Computed values

Ru5CoAl6 (space group P4/mmm), neutral Ru vacancy (site 2 of 3), 24-atom cell, from the pure elements
functional: MS0
remark: doubtful: it includes the strain energy of another functional's geometry
E<sub>f</sub>: 1.95 eV